Relaxed structures from a DFT study of interstitial H near the interface of amorphous HfO2 on monolayer WSe2

They can include metastable forms and reference structures, such as a clean host or a free molecule. Learned potentials proposed many of the starting structures, and made any amorphous part.

A periodic cell (H17Hf100O208Se64W32, charge -1), relaxed in HSE06+D3(BJ):
421
Lattice="13.1978 11.4296 0 -13.1978 11.4296 0 0 0 20.1295" pbc="T T T"
Se -4.51 6.417 1.542
Se -4.493 12.121 1.548
Se -6.178 14.971 1.548
Se -4.512 17.848 1.549
Se -2.837 3.534 1.561
Se 0.43 3.542 1.586
Se 3.7 3.527 1.607
Se -1.192 6.392 1.589
Se 2.068 6.41 1.612
Se 5.33 6.401 1.582
Se -9.509 9.296 1.599
Se -6.151 9.284 1.557
Se -2.841 9.272 1.57
Se 0.436 9.262 1.6
Se 3.693 9.298 1.625
Se 7.043 9.287 1.587
Se 10.353 9.271 1.578
Se -11.139 12.109 1.608
Se -7.837 12.146 1.594
Se -1.198 12.119 1.591
Se 2.064 12.105 1.631
Se 5.359 12.141 1.624
Se 8.698 12.117 1.562
Se 11.992 12.118 1.588
Se 3.699 14.945 1.62
Se -2.835 14.967 1.557
Se 0.434 14.968 1.595
Se 7.016 14.962 1.557
Se -1.19 17.82 1.592
Se 2.066 17.833 1.609
Se 5.329 17.822 1.57
Se 0.43 20.689 1.591
W -1.219 2.59 3.242
W -2.862 5.446 3.202
W 0.419 5.441 3.25
W 3.704 5.438 3.245
W -6.167 5.454 3.182
W -7.828 8.333 3.186
W -4.508 8.321 3.198
W -1.217 8.299 3.237
W 5.37 8.33 3.211
W 8.692 8.32 3.213
W -6.15 11.187 3.206
W -2.862 11.172 3.228
W 7.049 11.189 3.232
W 10.337 11.171 3.235
W -7.818 14.047 3.237
W -4.506 14.028 3.194
W -1.221 14.021 3.245
W 8.693 14.027 3.202
W -6.169 16.882 3.187
W -2.861 16.875 3.204
W 3.701 16.868 3.242
W -1.216 19.729 3.238
W 2.06 2.58 3.258
W 2.074 8.315 3.266
W -12.775 11.156 3.261
W -9.477 11.176 3.257
W 0.421 11.156 3.275
W 3.721 11.175 3.286
W 2.058 14.009 3.274
W 5.38 14.047 3.256
W 0.421 16.872 3.254
W 2.075 19.745 3.252
Se -4.522 6.405 4.83
Se 5.385 6.412 4.832
Se -6.167 9.27 4.843
Se -6.135 14.994 4.845
Se -4.52 17.828 4.837
Se 5.382 17.853 4.813
Se 0.413 3.545 4.907
Se 3.709 3.536 4.893
Se -2.878 3.558 4.872
Se -1.24 6.394 4.893
Se 2.053 6.399 4.891
Se 0.415 9.245 4.919
Se -9.449 9.259 4.883
Se -2.875 9.261 4.878
Se 3.745 9.253 4.908
Se 7.036 9.267 4.865
Se 10.33 9.26 4.887
Se -11.126 12.107 4.919
Se -7.786 12.141 4.887
Se -4.512 12.137 4.867
Se -1.236 12.121 4.907
Se 2.064 12.108 4.94
Se 5.414 12.146 4.915
Se 8.695 12.141 4.881
Se 11.972 12.121 4.904
Se -2.884 14.985 4.871
Se 0.408 14.978 4.915
Se 3.708 14.976 4.904
Se 7.068 15.004 4.85
Se -1.238 17.824 4.896
Se 2.059 17.837 4.89
Se 0.423 20.677 4.91
H 2.929 5.545 6.997
H -7.357 6.596 7.029
H 5.941 6.481 7.074
H 2.801 16.897 7.152
H -4.731 7.034 7.3
O -7.784 14.831 7.301
O 5.452 14.83 7.293
H -4.724 18.415 7.362
O 3.551 5.932 7.618
H -12.915 11.653 7.576
H 0.308 11.678 7.569
O 3.506 17.344 7.627
O 0.047 10.761 7.723
O 0.019 22.169 7.745
O 0.902 2.044 7.768
O 0.888 13.469 7.793
O -2.242 2.445 7.855
O -7.105 6.281 7.905
O -10.037 9.264 7.903
O 3.092 9.323 7.918
O -2.28 13.947 7.872
O 6.179 6.184 7.961
O -4.827 7.714 7.975
O 8.368 7.689 8.01
Hf -7.253 13.131 8.125
Hf 5.954 13.121 8.127
O -9.191 12.362 8.25
O 4.013 12.37 8.256
O -0.125 5.001 8.418
O 1.028 7.67 8.469
O 7.961 12.715 8.473
O -5.242 12.755 8.46
O -0.137 16.418 8.465
O 1.022 19.105 8.493
Hf -0.541 3.134 8.621
Hf -0.557 14.541 8.659
Hf 4.966 16.098 8.744
Hf 4.955 4.645 8.789
Hf 3.028 7.561 8.846
O -1.326 8.582 8.858
Hf 3.011 18.973 8.88
O -1.346 19.99 8.884
O -2.564 6.332 8.984
O -7.192 11.132 8.974
O 6.003 11.153 9.018
Hf -10.829 13.25 9.048
Hf 2.369 13.256 9.068
O -2.59 17.743 9.063
Hf 0.526 9.594 9.188
Hf -9.131 10.41 9.231
Hf 4.069 10.424 9.242
O 3.192 15.121 9.247
Hf 0.486 21.015 9.226
O 3.16 3.707 9.275
Hf -3.231 8.2 9.31
O 5.106 8.533 9.259
O -8.116 8.496 9.375
Hf -3.337 13.446 9.401
Hf 9.874 13.386 9.37
Hf -3.25 19.613 9.355
Hf -0.482 6.65 9.483
Hf -6.383 7.465 9.483
Hf 6.791 7.462 9.504
Hf -0.499 18.066 9.519
O -11.152 11.274 9.639
O 8.751 15.134 9.623
O 2.051 11.281 9.656
O -7.411 14.273 9.743
O 5.801 14.295 9.732
O -4.467 15.175 9.693
O -3.345 11.226 9.758
O 9.84 11.167 9.778
O 8.073 9.143 9.879
O -5.094 9.174 9.856
Hf -5.402 11.207 9.896
Hf 7.792 11.17 9.934
O 4.045 6.181 10.093
O 0.788 2.858 10.244
O 6.398 16.894 10.189
O 3.945 17.483 10.175
O -1.882 3.662 10.329
O -1.479 12.796 10.287
O 0.837 14.339 10.256
O -6.799 16.791 10.306
O 2.338 8.935 10.356
O 11.636 12.76 10.368
O -1.909 15.096 10.399
O 2.354 20.369 10.357
Hf -3.285 5.156 10.577
O 1.467 6.158 10.609
O 1.442 17.617 10.631
O -4.409 7.001 10.722
Hf -3.31 16.588 10.693
O -4.429 18.423 10.792
O -0.126 10.662 10.924
O -0.135 22.11 10.939
Hf 2.192 4.364 11.008
O -0.084 8.119 11.045
Hf 2.27 15.854 10.979
O -4.847 12.873 11.09
O 8.361 12.851 11.105
O -10.193 13.143 11.112
O 3.037 13.131 11.121
Hf 7.28 14.719 11.054
Hf -5.958 14.784 11.119
O -0.073 19.574 11.062
O -2.727 8.972 11.199
O -2.739 20.385 11.234
O -1.629 6.122 11.321
O -8.965 10.691 11.348
O 4.246 10.672 11.362
Hf -2.045 11.116 11.374
Hf 11.126 11.068 11.443
O -1.615 17.564 11.364
O -6.812 7.802 11.596
O 6.346 7.812 11.569
O -6.136 10.471 11.698
Hf 1.758 11.222 11.741
Hf -11.447 11.263 11.731
Hf -0.647 2.639 11.842
Hf 5.102 6.094 11.847
O 7.086 10.433 11.758
Hf -0.58 14.106 11.847
Hf 5.153 17.489 11.856
Hf 1.714 7.777 11.957
Hf 1.741 19.233 11.968
O -4.377 4.345 12.105
Hf -4.764 8.734 12.085
Hf 8.406 8.68 12.154
O -4.465 15.778 12.193
O 3.685 4.686 12.271
O -6.916 13.315 12.282
O 6.289 13.31 12.307
O 3.713 16.082 12.346
O 0.795 4.166 12.433
O 3.746 7.824 12.363
Hf 4.415 12.628 12.445
Hf -8.799 12.672 12.441
O 0.873 15.624 12.43
O 3.79 19.221 12.418
O 6.288 15.864 12.531
Hf -1.502 7.678 12.598
Hf -7.946 9.339 12.581
Hf -1.464 19.126 12.621
O 0.732 1.302 12.704
Hf 5.229 9.31 12.652
O 0.749 12.711 12.71
O 11.248 12.649 12.823
O -1.938 12.682 12.752
O -7.027 15.842 12.758
O 9.356 10.643 12.928
O -3.832 10.659 12.88
O 1.417 9.584 12.978
O 1.456 21.048 12.964
Hf -5.556 11.943 13.13
Hf 7.636 11.923 13.168
O -1.491 3.716 13.364
O 0.458 7.035 13.414
O 2.949 11.62 13.39
O -10.251 11.658 13.386
O -1.403 15.158 13.385
O 0.505 18.547 13.446
O -3.446 8.073 13.513
O -1.275 9.567 13.537
O -1.255 21.056 13.507
O -7.615 11.276 13.595
O 5.606 11.266 13.617
O -3.387 19.536 13.56
O -6.091 8.91 13.708
O 7.061 8.765 13.772
O -4.639 13.662 13.773
O 8.524 13.683 13.801
O 5.122 6.472 13.917
O 3.738 13.922 13.948
O -9.49 13.994 13.877
Hf 7.837 15.673 13.922
O -5.048 17.632 14.027
O 5.184 17.736 14.021
O -5.219 6.236 14.104
O -1.773 6.236 14.118
Hf -5.432 15.592 14.102
O -1.672 17.673 14.128
Hf -0.044 5.061 14.157
Hf 0.089 16.516 14.178
Hf -2.711 2.39 14.299
Hf -2.677 13.842 14.261
Hf 1.931 1.689 14.448
Hf 4.498 4.405 14.364
Hf 4.302 15.805 14.413
Hf 1.929 13.053 14.469
O 2.831 5.534 14.608
O -8.474 8.989 14.604
O 4.575 9.1 14.607
O 2.655 16.997 14.602
Hf 0.45 9.636 14.791
Hf -2.926 10.02 14.794
Hf 10.296 10.004 14.814
Hf 0.476 21.103 14.771
O 0.639 3.18 14.889
H -6.978 14.295 14.865
O 0.707 14.601 14.882
O -3.622 4.254 15.144
Hf 6.673 7.216 15.089
Hf -6.606 7.52 15.083
O -5.511 11.292 15.087
O 7.66 11.298 15.122
O 6.246 15.328 15.088
O -3.564 15.66 15.123
Hf -3.454 6.493 15.178
Hf 3.429 7.307 15.232
Hf -3.357 17.905 15.164
Hf 3.397 18.727 15.238
O -3.017 12.081 15.289
O 10.146 12.07 15.335
O -11.859 11.349 15.393
O 1.326 11.315 15.414
O -6.774 16.424 15.432
Hf -7.584 10.718 15.544
Hf 5.584 10.668 15.579
O 1.782 8.471 15.703
O 1.822 19.958 15.705
O -1.136 21.839 15.844
O -1.16 10.387 15.857
O -2.973 8.325 15.95
O -2.915 19.755 15.977
O -1.732 2.574 16.122
O -1.687 13.991 16.096
O -0.159 5.211 16.203
O -0.065 16.627 16.223
O 4.284 3.882 16.389
O -5.266 6.879 16.432
O -8.086 7.058 16.361
O 5.126 7.164 16.386
O 2.311 2.098 16.451
O 2.313 13.519 16.488
O 4.227 15.411 16.52
O -5.129 18.289 16.494
O -6.593 9.309 16.583
O -7.088 12.488 16.636
O 6.059 12.539 16.648
O 6.605 9.385 16.692
O -5.059 14.263 16.732
O -9.179 11.079 16.806
O 3.996 11.059 16.849
Hf 0.197 3.235 16.931
Hf 8.318 12.141 16.926
Hf -4.874 12.164 16.885
O 8.126 14.225 16.878
Hf 0.22 14.649 16.929
Hf -6.968 14.903 16.931
O -2.858 17.177 17.032
O -3.073 5.787 17.114
O 2.887 6.651 17.073
O -3.505 10.541 17.072
O 9.699 10.529 17.126
Hf 11.407 11.942 17.134
Hf -1.795 11.957 17.106
Hf 6.198 14.807 17.066
O 2.865 18.087 17.067
O -0.534 7.947 17.169
Hf -3.099 15.124 17.243
O -0.505 19.378 17.207
Hf -3.143 3.669 17.299
Hf -11.222 11.611 17.396
Hf 1.957 11.593 17.425
O 0.094 1.179 17.571
O 0.09 12.592 17.576
Hf 1.537 7.98 17.834
Hf -2.41 8.795 17.866
Hf 1.533 19.426 17.851
Hf -2.417 20.198 17.903
Hf 3.261 3.136 18.006
O 9.968 13.048 17.998
O -3.253 13.065 17.951
O 6.439 16.567 18.009
Hf -0.907 6.077 18.079
Hf 3.213 14.558 18.087
O -6.801 16.604 18.095
Hf -0.88 17.477 18.081
O -1.345 4.025 18.223
Hf 4.694 6.538 18.216
O -1.316 15.418 18.218
Hf 4.689 17.926 18.205
O 1.449 3.76 18.337
Hf -5.043 6.414 18.309
O 1.358 9.944 18.272
O 1.387 21.4 18.272
Hf 5.087 11.941 18.423
Hf -8.07 11.966 18.391
O 1.412 15.168 18.399
Hf -5.107 17.87 18.383
Hf -6.182 9.402 18.545
O -5.828 11.425 18.509
O -7.92 14.053 18.547
O -4.399 8.371 18.603
Hf 7.023 9.445 18.615
O 11.808 10.44 18.64
O -1.423 10.466 18.639
O 7.337 11.476 18.559
O 8.793 8.387 18.67
O 5.222 14.016 18.658
H -0.466 10.338 18.784
O -10.041 12.606 18.753
O 3.115 12.572 18.798
H -0.43 21.744 18.766
O -4.25 4.534 18.949
O -6.789 7.466 18.901
O 3.513 8.098 18.947
O -4.248 15.982 18.87
O 3.555 19.512 18.926
O 0.778 6.566 18.965
O 6.396 7.506 18.954
O 0.806 18.007 18.991
O 3.617 4.985 19.076
O -2.153 7.246 19.076
O 3.591 16.427 19.126
O -2.167 18.622 19.075
H 2.688 5.269 19.163
H -9.167 8.911 19.161
H 3.979 8.926 19.197
O -7.951 10.135 19.173
O 5.232 10.145 19.248
H 2.671 16.739 19.225
H -4.78 15.395 19.416
H 8.407 15.4 19.51
